Computed values

Task: estimate the DFT (PBEsol) result for Janus monolayer Si$_2$STe of SnS type with Si–S in the top sublayer and Si–Te in the bottom sublayer (polar initial guess, then relaxed) (remark: not checked against measurements; another form is lower than the polar one).
Answer: armchair-direction cell parameter 4.169 angstrom, lattice constant along the zigzag direction 3.815 angstrom, thickness t between the top and bottom planes of atoms 2.61 angstrom, in-plane polar displacement of the cations along the armchair (AC) direction 0.390 angstrom and step in the planar-averaged electrostatic potential, upper vacuum minus lower -0.263 V